Formula	Symmetry	Case	Functional	Density of states within about 0.2 eV of the Fermi energy [states/eV per atom]	Average electron speed at the Fermi level [10⁵ m/s]
MnMo2Ti	F-43m	lattice fixed to that of WMo2Mn	MS2	0.860	3.676